Crystal  Symmetry  Case  Theory  Remark  Result
MgAg5Ga6  C2/m  neutral Mg-on-Ga antisite (site 2 of 2), 36-atom cell  r2SCAN+SOC  -  density of states within about 0.4 eV of the Fermi energy 0.315 states/eV per atom
lutetium bismuth oxide (LuBi₃O₆)  R3̄, no. 148  -  r2SCAN  -  calculated largest gap near EF 2.752 eV; calculated energy of the lowest unoccupied state relative to the highest occupied state 2.752 eV
intermetallic La₃Au₈In₃  C2/m, no. 12  neutral In on the La site (In_La) (18-fold site), 28-atom cell, from the pure elements  PET-OMat-S (machine-learned potential)  -  defect formation enthalpy ΔHf 2.23 eV
ordered CoGa₀.₇₅Al₀.₂₅  P4/mmm, no. 123  (110) surface, 6.0 Å film  r2SCAN  -  surface energy per unit area 1.89 J m-2
KNa₂YBrCl₅  P1, no. 1  -  SCAN  doubtful: it includes the strain energy of another functional's geometry  KNa₂YCl₆–KNa₂YBr₆ mixing energy (R3 endmembers as reference) -1.460 meV/atom
A15 Nb3Sn  Pm-3n  Ge substituting for Sn, 1 in 8  HSE06  -  density of states within about 0.4 eV of the Fermi energy 0.894 states/eV per atom
LaCo₂SiN  Cmcm, no. 63  -  r2SCAN  -  net magnetic moment μ 0.47 Bohr magnetons per atom
strontium aluminum germanide (Sr₃Al₂Ge₂)  Immm, no. 71  (010) surface, 12.0 Å film  PBEsol  -  WF 3.35 eV
ordered In₀.₆Ga₀.₄As₀.₈Sb₀.₂  Cm, no. 8  (010) surface, 8.5 Å film  vdW-DF3-opt2  doubtful: it includes the strain energy of another functional's geometry  surface energy per unit area 0.58 J m-2
CdBiAsO₅  P1̄, no. 2  -  PBEsol  -  V/N 14.5 Å³ per atom
intermetallic Pd₂Au₆Al  C2/m, no. 12  -  PBEsol  -  lattice parameter a 14.25 Å; length of lattice vector b 2.910 Å; lattice constant c 7.082 Å; ρ_calc 16.29 g cm⁻³; mean NN distance 2.682 Å; lattice angle β of the conventional cell 99.16 degrees
intermetallic MgZrPd₂  Fm3̄m, no. 225  (110) surface, 4.6 Å film  EAM (force field)  -  surface energy per unit area 1.31 J m-2
copper chromium tin sulfide (Cu₂CrSnS₄)  P4̄2m, no. 111  -  PBEsol  -  density of states within about 0.4 eV of the Fermi energy 0.445 states/eV per atom; spin polarization near the Fermi level 51.61 %; maximum atom-resolved spin moment 2.787 μ_B
Y₈BiTe₄Se₃  R3̄m, no. 166  neutral Te on the Se site (Te_Se), 32-atom cell, from the pure elements  PET-MAD-S 1.6 (machine-learned potential)  -  defect formation enthalpy ΔHf 1.02 eV
ZrTa₂SiC₄  P3m1, no. 156  substitutional Y on the Zr site (Y_Zr), 1 in 4  AM05  -  density of states within about 0.4 eV of the Fermi energy 0.430 states/eV per atom
InAlPSb  Cm  -  r2SCAN  -  E_f -0.30 eV per atom
rubidium calcium chloride (RbCaCl₃)  R3c, no. 161  (112̄0) surface, 15.1 Å film  HSE06  -  electron affinity χ 1.88 eV
titanium vanadium tungsten silicide (TiV₂WSi₈)  P2, no. 3  neutral vacancy on the vanadium sublattice (v_V) (10-fold site), 36-atom cell  PBEsol  -  density of states within about 0.4 eV of the Fermi energy 0.394 states/eV per atom
ruthenium cobalt lead oxide (RuCoPbO₆)  P312, no. 149  (112̄0) surface, 5.0 Å film  HSE06  doubtful: it includes the strain energy of another functional's geometry  surface energy per unit area 0.33 J m-2
Ca3Pt4Ga2  C2/m  -  HSEsol  -  calculated Eg 0.00 eV
intermetallic Rh₄Pt₅  I4/mmm, no. 139  (110) surface, 11.6 Å film  HSE06  -  WF 5.55 eV
Mo₃VS₆Se₂  P6̄m2, no. 187  neutral Mo on the S site (Mo_S) (site 2 of 3), 36-atom cell  TM  doubtful: the moment doesn't fit the electron count, so bands are partly filled on this k-mesh  net spin magnetisation per cell 4.731 μ_B; maximum atom-resolved spin moment 1.692 μ_B
manganese boride (MnB₄)  Pnnm, no. 58  (010) surface, 10.7 Å film  r2SCAN  doubtful  density of states within about 0.2 eV of the Fermi energy 0.147 states/eV per atom; spin polarization near the Fermi level 6.80 %
intermetallic TiPt₇  I4/mmm, no. 139  (100) surface, 9.7 Å film  MEAM (force field)  -  surface energy per unit area 2.55 J m-2